DFT results

intermetallic Sr₂ZnAl₇ (P4̄m2) | DFT-PBEsol | formation energy: -0.2 eV/atom
CaFe2Si2 (I4/mmm), +2% uniaxial strain along [100] | HSE12 (remark: doubtful) | energy relative to the unstrained cell: 2.813 meV/atom | uniaxial stress, positive in tension: 2.678 GPa